DFT results

| compound | symmetry | system | functional | remark | first-peak true stress of the perfect crystal in biaxial tension [GPa] | engineering strain at the ideal biaxial strength [%] | ideal biaxial strength normalised to the biaxial modulus (σ_max/M) |
|---|---|---|---|---|---|---|---|
| NbAl3 | I4/mmm | D022 structure, in biaxial tension in (100), equal strains in the plane, free along its normal | r²SCAN | not checked against measurements; in r2SCAN an instability sets in before the peak | 17.8 | 11 | 0.062 |